Be14Mn3Zr2 [#166], no spin / DFT-r2SCAN / volume: 10.2 Å³/atom
F4ORhV [#9] / r²SCAN+U / volume: 11.3 Å³/atom
Ba3CaGeN4 [#2] / DFT-r2SCAN / volume: 20.7 Å³/atom
MoTe3 [#2], no spin / r²SCAN+rVV10 / volume: 28.7 Å³/atom